Simulation summary

When MoO4Ta (P-421m) is calculated with r2SCAN+U, the magnetization M is 0.00 μ_B/atom.

We ran DFT-r2SCAN on Ru2VGa (Fm-3m) and found that its calculated band gap is 0.00 eV.

We ran r2SCAN+U on Fe7K2O11 (P1) and found that its V/N is 14.5 Å³ per atom.

When GdNbN2 (P63/mmc) is calculated with DFT-r2SCAN, the largest site-resolved magnetic moment is 6.87 μB, the volume magnetization μ0M is 1.64 T, the spin polarization ratio at the Fermi energy (absolute value) is 100 % and the energetic preference for ferromagnetism over the lowest-lying alternative ordering is 1 meV per magnetic atom.

When LuOCl (R-3m) is calculated with DFT-HSE06, the calculated lowest direct bandgap is 6.43 eV, the ρ is 6.21 g/cc and the energy relative to competing phases is -82 meV/atom.

When HgLiTe2Tl (I-4m2) is calculated with DFT-HSE06, the calculated lowest direct bandgap is 1.65 eV.

When CaCdSi2O6 (C2/c) is calculated with DFT-r2SCAN, the ΔEf is -2.80 eV atom⁻¹.

When AuCl2Li (R-3m) is calculated with r2SCAN+rVV10, the ρ is 5.55 g/cc.

We ran DFT-HSE06 on CaAlAsS (P3m1) and found that its calculated lowest direct bandgap is 2.89 eV.

When bismuth telluroiodide (P3m1) is calculated with DFT-r2SCAN, the V/N is 40.6 Å³ per atom.

When CuNi4Zn3 (P4/mmm) is calculated with DFT-r2SCAN, the ρ is 9.02 g/cc, the cohesive energy (E_coh) is 3.54 eV atom⁻¹ and the density of states at the Fermi energy is 0.483 per eV per atom.

When SrHgSiS4 (I-4) is calculated with DFT-r2SCAN, the magnetization M is 0.00 μ_B/atom.